[r²SCAN] Zn₃GaCr₈S₁₆ (R3m): plasma energy = 1.58 eV, square root of the mean-square Fermi velocity = 2.65 ×10⁵ m/s, ρ_0λ product = 55.8 ×10⁻¹⁶ Ω m², lowest plasma frequency ω_p = 1.31 eV, maximum Drude plasma frequency = 1.70 eV, ρλ along the most favorable axis = 50.7 ×10⁻¹⁶ Ω m²
[r²SCAN] Sr₂Mg₄SnGe₃ (P-4m2): plasma energy = 4.22 eV, square root of the mean-square Fermi velocity = 9.28 ×10⁵ m/s, ρ_0λ product = 32.3 ×10⁻¹⁶ Ω m², lowest plasma frequency ω_p = 0.69 eV, maximum Drude plasma frequency = 5.14 eV, ρλ along the most favorable axis = 22.2 ×10⁻¹⁶ Ω m²
[r²SCAN] Ba₃Au₂Al₃ (Cmcm): plasma energy = 2.79 eV, square root of the mean-square Fermi velocity = 3.75 ×10⁵ m/s, ρ_0λ product = 25.1 ×10⁻¹⁶ Ω m², lowest plasma frequency ω_p = 2.28 eV, maximum Drude plasma frequency = 3.38 eV, ρλ along the most favorable axis = 16.9 ×10⁻¹⁶ Ω m²
[r²SCAN] Hf₂Pd₃ (Cmcm): plasma energy = 3.89 eV, square root of the mean-square Fermi velocity = 4.63 ×10⁵ m/s, ρ_0λ product = 16.1 ×10⁻¹⁶ Ω m², lowest plasma frequency ω_p = 3.29 eV, maximum Drude plasma frequency = 4.16 eV, ρλ along the most favorable axis = 13.7 ×10⁻¹⁶ Ω m²
[r²SCAN] PtAg₄ (R-3m): plasma energy = 7.51 eV, square root of the mean-square Fermi velocity = 10.8 ×10⁵ m/s, ρ_0λ product = 9.62 ×10⁻¹⁶ Ω m², lowest plasma frequency ω_p = 6.16 eV, maximum Drude plasma frequency = 8.10 eV, ρλ along the most favorable axis = 8.15 ×10⁻¹⁶ Ω m²
[r²SCAN] Ca₂ScRh₅B₂ (P4/mbm): plasma energy = 3.96 eV, square root of the mean-square Fermi velocity = 4.97 ×10⁵ m/s, ρ_0λ product = 16.7 ×10⁻¹⁶ Ω m², lowest plasma frequency ω_p = 3.89 eV, maximum Drude plasma frequency = 4.11 eV, ρλ along the most favorable axis = 14.0 ×10⁻¹⁶ Ω m²
[r²SCAN] wilkmanite (trinickel tetraselenide) (C2/m): plasma energy = 3.32 eV, square root of the mean-square Fermi velocity = 4.18 ×10⁵ m/s, ρ_0λ product = 20.8 ×10⁻¹⁶ Ω m², lowest plasma frequency ω_p = 3.18 eV, maximum Drude plasma frequency = 3.54 eV, ρλ along the most favorable axis = 18.8 ×10⁻¹⁶ Ω m²
[r²SCAN] Hf₂Ni₅Ir (Pbam): plasma energy = 3.07 eV, square root of the mean-square Fermi velocity = 2.97 ×10⁵ m/s, ρ_0λ product = 19.3 ×10⁻¹⁶ Ω m², lowest plasma frequency ω_p = 2.75 eV, maximum Drude plasma frequency = 3.31 eV, ρλ along the most favorable axis = 16.2 ×10⁻¹⁶ Ω m²
[r2SCAN+rVV10] ZnInSnSe₄ (Imma): plasma energy = 2.66 eV, square root of the mean-square Fermi velocity = 4.95 ×10⁵ m/s, ρ_0λ product = 35.4 ×10⁻¹⁶ Ω m², lowest plasma frequency ω_p = 2.37 eV, maximum Drude plasma frequency = 3.07 eV, ρλ along the most favorable axis = 27.5 ×10⁻¹⁶ Ω m²
[r²SCAN] YCo₂P₂ (P4/nmm): plasma energy = 4.16 eV, square root of the mean-square Fermi velocity = 4.54 ×10⁵ m/s, ρ_0λ product = 13.6 ×10⁻¹⁶ Ω m², lowest plasma frequency ω_p = 2.71 eV, maximum Drude plasma frequency = 4.72 eV, ρλ along the most favorable axis = 10.6 ×10⁻¹⁶ Ω m²
[r²SCAN] La₃Pt₄As₄ (Immm): plasma energy = 2.77 eV, square root of the mean-square Fermi velocity = 4.29 ×10⁵ m/s, ρ_0λ product = 29.2 ×10⁻¹⁶ Ω m², lowest plasma frequency ω_p = 2.34 eV, maximum Drude plasma frequency = 3.01 eV, ρλ along the most favorable axis = 24.3 ×10⁻¹⁶ Ω m²
[r²SCAN] PdCuSn₂ (P2₁/m): plasma energy = 6.23 eV, square root of the mean-square Fermi velocity = 9.28 ×10⁵ m/s, ρ_0λ product = 12.3 ×10⁻¹⁶ Ω m², lowest plasma frequency ω_p = 5.17 eV, maximum Drude plasma frequency = 6.91 eV, ρλ along the most favorable axis = 10.4 ×10⁻¹⁶ Ω m²
[r²SCAN] Y₆NiS₅ (C2/m): plasma energy = 1.74 eV, square root of the mean-square Fermi velocity = 3.07 ×10⁵ m/s, ρ_0λ product = 53.0 ×10⁻¹⁶ Ω m², lowest plasma frequency ω_p = 1.65 eV, maximum Drude plasma frequency = 1.89 eV, ρλ along the most favorable axis = 44.8 ×10⁻¹⁶ Ω m²
[r²SCAN] SrLa2Pd (Cmcm): plasma energy = 2.16 eV, square root of the mean-square Fermi velocity = 2.61 ×10⁵ m/s, ρ_0λ product = 30.2 ×10⁻¹⁶ Ω m², lowest plasma frequency ω_p = 1.82 eV, maximum Drude plasma frequency = 2.50 eV, ρλ along the most favorable axis = 23.5 ×10⁻¹⁶ Ω m²
[r²SCAN] alpha-pentatantalum trisilicide: plasma energy = 3.94 eV, square root of the mean-square Fermi velocity = 5.34 ×10⁵ m/s, ρ_0λ product = 17.7 ×10⁻¹⁶ Ω m², lowest plasma frequency ω_p = 3.90 eV, maximum Drude plasma frequency = 4.02 eV, ρλ along the most favorable axis = 16.9 ×10⁻¹⁶ Ω m²
[r²SCAN] Heusler YCu₂In (Fm-3m): plasma energy = 5.08 eV, square root of the mean-square Fermi velocity = 7.25 ×10⁵ m/s, ρ_0λ product = 14.6 ×10⁻¹⁶ Ω m²
[r²SCAN] CuSeS (Pmn21): plasma energy = 4.79 eV, square root of the mean-square Fermi velocity = 5.94 ×10⁵ m/s, ρ_0λ product = 13.1 ×10⁻¹⁶ Ω m², lowest plasma frequency ω_p = 3.99 eV, maximum Drude plasma frequency = 5.49 eV, ρλ along the most favorable axis = 10.3 ×10⁻¹⁶ Ω m²
[r²SCAN] ThMn2Si2 (I4/mmm): plasma energy = 2.37 eV, square root of the mean-square Fermi velocity = 3.32 ×10⁵ m/s, ρ_0λ product = 30.3 ×10⁻¹⁶ Ω m², lowest plasma frequency ω_p = 2.07 eV, maximum Drude plasma frequency = 2.87 eV, ρλ along the most favorable axis = 21.4 ×10⁻¹⁶ Ω m²
[r²SCAN] BaNi₂InSn (P4/nmm): plasma energy = 3.87 eV, square root of the mean-square Fermi velocity = 4.02 ×10⁵ m/s, ρ_0λ product = 14.1 ×10⁻¹⁶ Ω m², lowest plasma frequency ω_p = 3.02 eV, maximum Drude plasma frequency = 4.24 eV, ρλ along the most favorable axis = 11.5 ×10⁻¹⁶ Ω m²
[r²SCAN] Zr₆ZnN (P-1): plasma energy = 2.55 eV, square root of the mean-square Fermi velocity = 2.49 ×10⁵ m/s, ρ_0λ product = 20.5 ×10⁻¹⁶ Ω m², lowest plasma frequency ω_p = 2.09 eV, maximum Drude plasma frequency = 2.82 eV, ρλ along the most favorable axis = 17.5 ×10⁻¹⁶ Ω m²
[r²SCAN] Sr₃Cu₄Sn₄ (Immm): plasma energy = 3.88 eV, square root of the mean-square Fermi velocity = 6.07 ×10⁵ m/s, ρ_0λ product = 20.3 ×10⁻¹⁶ Ω m², lowest plasma frequency ω_p = 3.05 eV, maximum Drude plasma frequency = 4.39 eV, ρλ along the most favorable axis = 16.2 ×10⁻¹⁶ Ω m²
[r²SCAN] C15 NaPt₂ (Fd-3m): plasma energy = 5.59 eV, square root of the mean-square Fermi velocity = 7.74 ×10⁵ m/s, ρ_0λ product = 13.0 ×10⁻¹⁶ Ω m²
[r²SCAN] SrLaPd2In4 (Amm2): plasma energy = 3.59 eV, square root of the mean-square Fermi velocity = 4.93 ×10⁵ m/s, ρ_0λ product = 20.0 ×10⁻¹⁶ Ω m², lowest plasma frequency ω_p = 3.46 eV, maximum Drude plasma frequency = 3.72 eV, ρλ along the most favorable axis = 18.3 ×10⁻¹⁶ Ω m²
[r²SCAN] Ca2Ni4GeSi (P-3m1): plasma energy = 5.40 eV, square root of the mean-square Fermi velocity = 5.95 ×10⁵ m/s, ρ_0λ product = 10.5 ×10⁻¹⁶ Ω m², lowest plasma frequency ω_p = 2.57 eV, maximum Drude plasma frequency = 6.36 eV, ρλ along the most favorable axis = 7.73 ×10⁻¹⁶ Ω m²